When a (10-12) slab of hexagonal Er2FeIr3 [P63/mmc, hexagonal] is calculated with r2SCAN, the E_surf is 1.93 J m⁻².

When a (10-10) slab of hexagonal LaPd3Pt2 [P6/mmm, hexagonal] is calculated with r2SCAN, the E_surf is 1.46 J m⁻².